Computed values

isolated Mg atom on the clean (10-10) surface of wurtzite-phase ZnO by r2SCAN+rVV10 (remark: the adatom is metastable, as it's lower once it enters or rearranges the surface) -> adatom–O bond length (shortest) at the most stable site 1.97 angstrom, perpendicular height over the clean surface's highest atom, in the most favorable site 1.42 angstrom, Bader partial charge at the energetically preferred site 1.16 e, abs(μ<sub>spin</sub>) on the adatom (Hirshfeld, lowest site) 0.00 Bohr magnetons
one Ta atom adsorbed on the bare (0001) surface of α-Al<sub>2</sub>O<sub>3</sub> by r2SCAN+rVV10 -> adatom–O bond length (shortest) at the most stable site 2.08 angstrom, perpendicular height over the clean surface's highest atom, in the most favorable site 1.36 angstrom, Bader partial charge at the energetically preferred site 0.73 e, abs(μ<sub>spin</sub>) on the adatom (Hirshfeld, lowest site) 1.33 Bohr magnetons